DFT results

AlCNTi3 MAX phase [P-3m1] | PET-OMAD-S (machine-learned potential) | bulk modulus K 159 GPa [experiment: AlCNTi3 (MAX 312, P63/mmc): bulk modulus 219 GPa (anvil cell compression)]
orthorhombic As4GaIn4P [Imm2], -1.6% uniaxial strain parallel to [010] | r²SCAN+SOC | theoretical Eg (direct) 0.226 eV